Simulation summary

δ-Al₃Ni₂ (P-3m1, trigonal)
functional: TM
formation energy per atom: -0.56 eV atom⁻¹
experiment: formation enthalpy -282.42 kJ/mol (298 K)

CsRbTe (P4₂/mmc, tetragonal)
functional: rSCAN
formation energy per atom: -1.16 eV atom⁻¹

Ag₂GaAlO₄ (Pnnm, orthorhombic)
functional: optB88-vdW
remark: doubtful: it includes the strain energy of another functional's geometry
formation energy per atom: -1.80 eV atom⁻¹

TaSe₂H (R3m, rhombohedral)
functional: SCAN+rVV10
formation energy per atom: -0.78 eV atom⁻¹

CdTiTeO₆ (P312, trigonal)
functional: MACE-MPA-0 (machine-learned potential)
formation energy per atom: -1.90 eV atom⁻¹

YGa₄N₅ (I4/m, tetragonal)
functional: RPA@r2SCAN
formation energy per atom: -0.45 eV atom⁻¹

Mg₂IrPtCu₄ (I4/mmm, tetragonal)
functional: HSE06
formation energy per atom: -0.29 eV atom⁻¹

Sn2Cd2STe2Se (Pm)
functional: vdW-DF2
formation energy per atom: -0.38 eV atom⁻¹

A15 V₃Ir
functional: PET-MAD-S 1.6 (machine-learned potential)
formation energy per atom: -0.55 eV atom⁻¹

Ga2Se3 (Cmc21)
functional: LDA
formation energy per atom: -0.50 eV atom⁻¹
experiment: Ga2Se3 (phase not stated): formation enthalpy -406 kJ/mol

In3As2Sb (Pmn21)
functional: GGA-PBEsol
formation energy per atom: -0.14 eV atom⁻¹

YLu₃Zn₂In₂ (I4mm, tetragonal)
functional: HSE06
formation energy per atom: -0.46 eV atom⁻¹